Calculated properties

transition-state theory on r2SCAN+rVV10 run on bare molybdenum(110), tricarbonyl(cycloheptatriene)molybdenum adsorbed on a full inhibitor layer of butanal (bound by butanal → C4H7O* + ½ H2; 5.9 per nm²), less one molecule per cell,, 1.54 nm² supercell, gas pressure 10 Pa (remark: not checked against measurements; with estimated vibrations) finished: base-10 logarithm of the equilibrium fractional coverage of the intact adsorbate at 250 °C, without reactions = -8.5
transition-state theory with Eckart tunneling on PBE0-D3(BJ)//ωB97X-D3(BJ) run on the gas-phase reaction Ru(C2H5)Cp(CO)2 + cyclo[OSiH2OSiH2] → Ru(OSiH2OSiH2CH2CH3)Cp(CO)2, second reactant: a molecular model of a siloxane ring of two Si; surface modeled: silica (remark: not checked against measurements; part of the path wasn't followed, so the barrier may be higher) finished: log10 of the high-pressure-limit rate constant (cm³ molecule⁻¹ s⁻¹) at 100 °C = -40.9, log10 of the high-pressure-limit rate constant (cm³ molecule⁻¹ s⁻¹) at 200 °C = -35.5, log10 of the high-pressure-limit rate constant (cm³ molecule⁻¹ s⁻¹) at 300 °C = -31.9, log10 of the high-pressure-limit rate constant (cm³ molecule⁻¹ s⁻¹) at 400 °C = -29.4
B2GP-PLYP-D3(BJ)//ωB97X-D3(BJ) run on ion-pair production in the gas phase (e + BH2(NCO) → BH2⁺ + NCO⁻ + e) (remark: not checked against measurements) finished: thermochemical threshold E_th(0 K) = 10.56 eV
DFT (r2SCAN) run on Hf (#194), Si substituting for Hf at the I2 intrinsic stacking fault on (0001) (remark: this method missed its lab check) finished: Δγ per 1% of sites (dilute random solution estimate) = -20.7 mJ/m²
PBE0-D3(BJ)/SMD//B3LYP-D4 run on acid hydrolysis of the Si–O bond in the SiO2 cluster model Si(OH)3-OSi(OH)3 by aqueous H3O⁺, 1 further explicit water, etchant at 1 mol/L, associative path (remark: this method missed its lab check; with so few waters the separated reactants lie too high, so the etchant seems too reactive) finished: ΔG of the reactant complex vs. separated reactants (25 °C) = 16.8 kJ/mol, Gibbs free energy of the intermediate (adduct) relative to the separated reactants at 25 °C = 78.3 kJ/mol, ΔG(separated reactants → TS2) for Si–O bond cleavage with transfer of hydrogen at 25 °C = 84.9 kJ/mol, Gibbs free energy change from the separated reactants to the product complex at 25 °C = 38.2 kJ/mol
scalar-relativistic Hartree-Fock run on an isolated pair of neutral V and Pd atoms, lowest electronic state found, spin-unrestricted (remark: unlike r2SCAN's) finished: twice the total spin projection (2S_z) at 0.5 Å = 3, twice the total spin projection (2S_z) at 0.6 Å = 5
ωB97M(2)//PBE0-D3(BJ) run on gas-phase reaction InCl2(OtBu) → InCl2 + OtBu (remark: not checked against measurements) finished: bond dissociation enthalpy (BDE) at 298 K = 305.0 kJ/mol
r2SCAN+rVV10 run on low-k organosilicate glass (SiCOH) with a 2:3 CH3:Si ratio (Si27C18O45H54 supercell), one CO molecule, at the transition state in the bottleneck of one simulation cell, centered 1.86 Å from the nearest atom of the unperturbed glass, shortest contact O···H 2.24 Å (remark: the glass is a bond-switching model) finished: molecular Bader charge = -0.02 e, intramolecular bond length = 1.136 Å, largest shift in position of a host atom = 0.59 Å, strain energy of the glass network = 0.32 eV
transition-state theory on HSE06-D3(BJ)//r2SCAN+rVV10 run on a-HfO2 with a surface OH coverage of 6.7 per nm², reaction [C4H10O3P]H* + Hf(OtBu)4 → [C4H10O3P]Hf(OtBu)3* + tBuOH (Hf(OtBu)4 = tetrakis(tert-butoxo)hafnium) at a full inhibitor layer of butylphosphonic acid (bound by BuPO3H2 + OH* → PC4H10O3* + H2O; 3.3 per nm²), 1.19 nm² supercell, gas pressure 10 Pa (remark: not checked against measurements; one patch of a glass that a learned potential made; with estimated vibrations) finished: common logarithm of the rate coefficient for the reverse process (per second) at 250 °C = 10.7, log10 γ (γ = reaction probability per collision) at 250 °C = -15.6
binary-encounter-Bethe (BEB) theory on Hartree-Fock orbitals with an ωB97M-V threshold run on gaseous In(CH2Ph)Cl2, name: (benzyl)dichloroindium (remark: not checked against measurements) finished: maximum of the total ionization cross section σ_ion(E) for electron collisions = 24.1 Å², energy of the electron-impact ionisation cross-section maximum = 74 eV
rev-vdW-DF2 run on hydroxylated α-Al2O3(0001), with 15.3 bridging OH per nm², band of the bend of OH bonded to two Al (the 3rd highest in wavenumber of 3 such; one mode per cell) at the reacting site before the step O-H* + HfI4 → O-HfI3* + HI, 1.4 nm² cell (remark: not checked against measurements; less sure, as it couples to atoms that were held) finished: infrared intensity per cell for polarization perpendicular to the surface = 2.6 km/mol
RPBE run on TiN (#225), at a constant hydrostatic pressure of 8 GPa finished: lattice constant a = 4.232 Å [experiment: TiN (fcc, Fm-3m) at ambient pressure: a = 4.24 Å (bulk)]
ωB97M-V/C-PCM//B3LYP-D4 run on aqueous-phase Si–O bond-breaking reaction between H3PO4 and Si(OH)3-OH, 3 extra explicit H2O, [etchant] = 1 M, associative pathway (remark: this method missed its lab check; the change with temperature is unreliable) finished: per-bond log10 TST rate (rate in s⁻¹) for 1 M etchant at T = 80 °C = 2.0, per-bond log10 TST rate (rate in s⁻¹) for 1 M etchant at T = 160 °C = 2.0
PBEsol on HSE06 geometries run on bixbyite In2O3 (Ia-3), Fe on In's site, charge 0, spin 5/2, on the In site with 6 O at a mean 2.19 Å, about C2 symmetry, nucleus: In with 6 O at 2.13 to 2.24 Å, 3.83 Å from the atom with the most spin, mean of 2 alike finished: spin density integrated over the atom's Voronoi cell = 0.006 electrons
DFT (r2SCAN) run on a-In–Ga–Zn–O with cation ratio In:Ga:Zn = 2:1:1, O atom (bonded to 3 In and 1 Zn; 3.27 Å from the defect) at interstitial H (charge +1; as a hydroxyl; nearest metals Ga at 2.5 Å, In at 2.6 Å, In at 2.6 Å, Zn at 2.8 Å and In at 2.9 Å) (remark: not checked against measurements; a learned potential made the glass; without the cell's charged background, about 0.2 eV higher per unit of positive charge; with the core hole its sign may differ) finished: initial-state O 1s core-level shift (CLS) from the mean O binding energy in the defect-free film = 0.02 eV, ΔE_B(O 1s, initial state) with respect to the same site in the defect-free cell = -0.18 eV
ωB97X-D3(BJ) run on gaseous RhH3⁻, doublet, anion of: rhodium trihydride finished: minimum Rh–H distance between central atom and ligand = 1.528 Å, max. central atom-ligand distance d(Rh-H) = 1.705 Å, smallest H–Rh–H bond angle = 89 deg, largest H–Rh–H bond angle = 179 deg
LAK on r2SCAN geometries run on a-In–Ga–Zn–O with cation ratio In:Ga:Zn = 2:1:2, O atom (neighbours Ga at 1.88 Å (which has 4 O), Zn at 2.07 Å (4 O), In at 2.25 Å (6 O), In at 2.37 Å (5 O); 2.31 Å from the defect) at an O vacancy (charge +2; the missing O was bonded to 2 In and 1 Zn; nearest metals In at 2.1 Å, In at 2.4 Å, Zn at 2.7 Å, Ga at 3.1 Å and Zn at 3.4 Å) (remark: such values missed their lab check; a learned potential made the glass) finished: C_Q (e²qQ/h) of ¹⁷O = 2.98 MHz, asymmetry parameter η of the electric field gradient tensor = 0.31
transition-state theory on PBE0-D3(BJ) on r2SCAN+rVV10 geometries run on amorphous AlN network, one He atom (remark: not checked against measurements; a learned potential made the glass; uncertain by an order of magnitude or more; a real film may be far more permeable; in some cells counted from a lower form of the glass) finished: 5-cell median of log₁₀ permeability at 25 °C in the dilute limit, with permeability in mol·m/(m²·s·Pa) = -54.2, 5-cell median of log₁₀ permeability at 200 °C in the dilute limit, with permeability in mol·m/(m²·s·Pa) = -39.1, 5-cell median of log₁₀ permeability at 400 °C in the dilute limit, with permeability in mol·m/(m²·s·Pa) = -31.6
DFT (r2SCAN) run on wurtzite AlN doped with 41.7% Cr on the cation sites, 0 GPa, one Al28Cr20N48 quasirandom supercell, spatially uniform +P to −P switching through P6_3/mmc (remark: not checked against measurements; an electronic state is unsure; a structure has almost no gap, so the k-mesh may be too coarse) finished: polarization switching barrier = 26.8 meV per formula unit, energy of the switched state referenced to the as-built state, dopants staying on the same sites = -3.1 meV per formula unit
r2SCAN with semicore states run on amorphous Ga2O3, Ga atom (bonded to 4 O at 1.79 to 1.88 Å), defect-free, quenched sample 2 (remark: such values missed their lab check; a learned potential made the glass) finished: ⁷¹Ga quadrupole coupling constant (C_Q) = 40.5 MHz
r2SCAN+rVV10 run on Gd-doped antipolar orthorhombic Pbca Hf0.5Zr0.5O2 with 6.25% Gd on the cation sites and 1.56% charge-compensating O vacancies on the O sites, +3% biaxial strain relative to the polar phase's (111) plane, lowest-energy orientation for this phase, one Hf15Zr15Gd2O63 SQS cell (remark: not checked against measurements; 4f levels left out) finished: calculated bandgap energy (counting any defect levels) = 4.33 eV
ωB97M-V//r2SCAN+rVV10 run on TiCl4 on the GaN(10-10) surface, terminated by F on the outermost Ga and H on the outermost N, one per atom, undissociated, 1.01 molecules/nm² (remark: not checked against measurements; at best metastable, as a reacted form is lower in r2SCAN+rVV10) finished: adsorption energy (negative if bound) = -1.15 eV
r2SCAN+rVV10 run on unsupported 8-cation-layer (011) slab cleaved from ferroelectric o-Hf0.5Zr0.5O2 (Pca21), polar along c, Hf and Zr ordered in alternate layers, after adsorption of 3 H2O on each face of the 37 Å² cell (remark: not checked against measurements) finished: cation layer 7–8 spacing (numbering from the +P face) = 1.820 Å
r2SCAN-D4//ωB97X-D3(BJ) run on gas-phase dissociative electron attachment e⁻ + Me2C=CH2 → CH3CCH2⁻ + CH3, parent molecule: isobutene (remark: not checked against measurements) finished: thermochemical threshold E_th(0 K) = 3.39 eV
G0W0 from r2SCAN + r2SCAN relaxation energies run on GaP, P-site F (F_P) (remark: not converged with the cell's size; not checked against measurements) finished: (0/+2) defect level above the top of the valence band = 0.88 eV
rev-vdW-DF2 run on cyclo[SiSiSi] adsorbed on Rh(111) (remark: this method missed its lab check; an adsorbate's atoms are at most weakly bonded to each other) finished: formation energy with SiH4(g) and H2(g) as reference states = -4.31 eV
RPBE//rev-vdW-DF2 run on reaction H2O* + Cl* → HCl* + OH* on Mo/Si-terminated tetragonal MoSi2(110) (remark: not checked against measurements) finished: energy of reaction with all species adsorbed separately = 0.91 eV
PBE0-D3(BJ)//ωB97X-D3(BJ) run on gas-phase dissociative electron attachment e⁻ + Ru(allyl)2(cod) → Ru(allyl)(cod) + allyl⁻, cod: 1,5-cyclooctadiene (remark: not checked against measurements) finished: thermochemical threshold E_th(0 K) = 1.87 eV
r2SCAN+rVV10 run on bare ruthenium(0001), reaction Hf(OiPr)4 → C12H27HfO4* + H* (by C-H scission; Hf(OiPr)4 = tetraisopropoxohafnium) at a full inhibitor layer of butanethiol (bound by BuSH → C4H9S* + ½ H2; 5.7 per nm²), less one molecule per cell,, cell footprint 1.57 nm² (remark: an unconfirmed saddle) finished: transition-state Bader charge of the reacting C atom = -0.16 e, transition-state Bader charge of the reacting H atom = -0.06 e
CCSD(T)//ωB97X-D3(BJ) run on gas-phase ion-pair formation e⁻ + SiMe2Et → SiMeEt⁺ + CH3⁻ + e⁻ (remark: not checked against measurements) finished: thermochemical threshold E_th(0 K) = 10.32 eV
r2SCAN+rVV10 run on rock salt ZnO with In on 4.17% of the cation sites and compensating vacancies on 2.08% of the cation sites, stress-free, one quasi-random Zn45In2O48 cell finished: volume per cation site = 19.44 Å³
ωB97M-V//ωB97X-D3(BJ) run on gas-phase dissociation MeCp⁺ → C6H6⁺ (SMILES CC1=CC=C[C]1) + H, parent molecule: methylcyclopentadienyl radical (remark: not checked against measurements; a ground state's spin is unsure) finished: reaction energy for dissociation at 0 K = 5.01 eV